First-principles data

At the vdW-DF2 level, the (11-20) surface of WNbHfC3 [P3m1, No. 156] (4.7 Å thin film) shows a DOS within ~0.2 eV of EF of 0.655 states/eV per atom. According to AM05, the (010) surface of SnGa2AuSr [Imm2, No. 44] (9.3 Å thin film) (remark: doubtful) has a DOS within ~0.2 eV of EF of 0.454 states/eV per atom. At the AM05 level, a (110) slab of AlCoFe4 (approximately 8 Å thick, with Sn on the outermost Al sites) shows a DOS within ~0.2 eV of EF of 0.915 states/eV per atom, a spin polarization near EF of -35.53 % and a largest local magnetic moment (spin contribution) of 2.687 Bohr magnetons. At the r²SCAN level, the (11-20) surface of Cu3AgNi [R3m, No. 160] (5.2 Å thin film) shows a DOS within ~0.2 eV of EF of 0.503 states/eV per atom, a spin polarization near EF of -27.50 % and a largest local magnetic moment (spin contribution) of 0.763 Bohr magnetons. According to r²SCAN, the (001) surface of LaZr8 [I4/mmm] (9.0 Å film) (remark: doubtful) has a DOS within ~0.2 eV of EF of 1.693 states/eV per atom. At the LDA level, the (110) surface of CoNiCu3Al5 [P4mm] (4.1 Å film) shows a DOS within ~0.2 eV of EF of 0.527 states/eV per atom and a largest local magnetic moment (spin contribution) of 0.000 Bohr magnetons. According to SOGGA, Ni3PtFeMn [P4mm, No. 99] has a DOS within ~0.2 eV of EF of 1.267 states/eV per atom, a spin polarization near EF of -28.66 % and a largest local magnetic moment (spin contribution) of 3.274 Bohr magnetons. According to PBEsol, a (010) slab of Ir2Ta (approximately 12 Å thick, with Au on the outermost Ir sites) has a DOS within ~0.2 eV of EF of 0.589 states/eV per atom. At the HISS level, the (10-10) surface of W2NiCoP4 [P-3m1, No. 164] (8.6 Å thin film) shows a DOS within ~0.2 eV of EF of 0.316 states/eV per atom. According to PBEsol, the (001) surface of SrPtIn [P213] (3.5 Å film) has a DOS within ~0.2 eV of EF of 0.911 states/eV per atom. According to HSE06, CoWP2 [P63/mmc] (remark: doubtful) has a DOS within ~0.2 eV of EF of 0.330 states/eV per atom. According to PBEsol, Ni3Fe2Mn [P4/mmm, No. 123] has a DOS within ~0.2 eV of EF of 1.025 states/eV per atom, a spin polarization near EF of 25.57 % and a largest local magnetic moment (spin contribution) of 2.514 Bohr magnetons. According to LDA, the (111) surface of Sc6In2O [Fm-3m] (15.4 Å film) has a DOS within ~0.2 eV of EF of 1.239 states/eV per atom. According to LDA, a (11-20) slab of InHf4C2Sb (~8 Å thick, indexed on the ordered crystal's axes, outermost Sb replaced by Bi) has a DOS within ~0.2 eV of EF of 0.538 states/eV per atom. At the HSE12s level, the (100) surface of Hf5In2 [C2/m] (12.6 Å film) shows a DOS within ~0.2 eV of EF of 0.875 states/eV per atom. At the optB86b-vdW level, the (100) surface of Ir2TiScLa [I-4m2, No. 119] (4.3 Å thin film) shows a DOS within ~0.2 eV of EF of 1.020 states/eV per atom.